Simulation summary

Formula  Symmetry  Case  Theory  Heat of solution of Ga [eV]  Heat of solution of Ga at saturation [eV]  Change of volume by one atom of Ga [Å³]
W2C  Pbcn  dilute Ga solute  DFT-r2SCAN  1.88  1.99  0.0